Simulation summary

Ti$_{3}$Nb$_{2}$C$_{4}$ (No. 12), -3.6% biaxial strain in the (010) plane | MS0 | density of states within about 0.2 eV of the Fermi energy 0.320 states/eV per atom
GeTe3 (P21/m) | DFT (LDA) | density of states within about 0.2 eV of the Fermi energy 0.561 states/eV per atom
CsTiI$_{3}$ (No. 194) | DFT (PBEsol) | density of states within about 0.2 eV of the Fermi energy 0.773 states/eV per atom | spin polarisation of the electronic states near the Fermi level 82.56 % | maximum local spin moment 1.046 μB
LiHf$_{3}$O$_{6}$ (No. 8), on the lattice of LiTi3O6 | DFT (r2SCAN) | density of states within about 0.2 eV of the Fermi energy 0.189 states/eV per atom
HoSH (P-6m2) | BEEF-vdW | density of states within about 0.2 eV of the Fermi energy 1.848 states/eV per atom | Fermi velocity averaged over the Fermi surface 0.485 10⁵ m/s | spin polarisation of the electronic states near the Fermi level -92.47 % | maximum local spin moment 3.727 μB
Nb$_{2}$Se (No. 129), +2% biaxial strain in the (001) plane | rev-vdW-DF2 | density of states within about 0.2 eV of the Fermi energy 0.601 states/eV per atom
Cu7Ag2 (P-31m), +4.5% shear strain between [0001] and [1-100] | r2SCAN-L | density of states within about 0.2 eV of the Fermi energy 0.266 states/eV per atom
Co$_{5}$PtCu (No. 107), +0.75% shear strain between [110] and [001] | DFT (r2SCAN) | density of states within about 0.2 eV of the Fermi energy 0.673 states/eV per atom | spin polarisation of the electronic states near the Fermi level -58.14 % | maximum local spin moment 2.059 μB | strain energy 0.278 meV atom⁻¹ | τ$_{shear}$ 1.011 GPa
MoRu (No. 166), on the lattice of MoAg | N12 | density of states within about 0.2 eV of the Fermi energy 1.271 states/eV per atom | Fermi velocity averaged over the Fermi surface 4.389 10⁵ m/s
Ni5Sn (Cmmm), +3% biaxial strain in the (001) plane | DFT (LDA) | density of states within about 0.2 eV of the Fermi energy 1.490 states/eV per atom
V$_{2}$Cu (No. 164) | DFT (LDA) | density of states within about 0.2 eV of the Fermi energy 1.241 states/eV per atom
WAlO$_{4}$ (No. 65) | DFT (PBEsol) | density of states within about 0.2 eV of the Fermi energy 0.205 states/eV per atom | G$_{Hill}$ 143.8 GPa | modulus of elasticity (Hill average) 363.0 GPa | Poisson's ratio from the Hill-averaged bulk and shear moduli 0.262 | longitudinal sound speed in the polycrystalline material 7.635 km s⁻¹ | transverse acoustic velocity v$_{T}$ in polycrystalline form 4.336 km s⁻¹